Computed values

Calculations on YCoSi3 (I4mm, tetragonal) with DFT-r2SCAN yield a density of states at the Fermi level of 0.28 per eV per atom.